First-principles data

formula, system, method, remark, vertical photoionization energy for hole emission from charge state 0 [eV]
rutile (titania), "Ni replacing Ti, M_tot = 0 μ_B at q = 0, M_tot = 1 μ_B at q = -1", HSE06, the same atoms are lower as another defect; the spin is unsure; a lower electronic state was found; depends on the cell's size; the host also self-traps holes; such energies were too low in their lab check, 1.52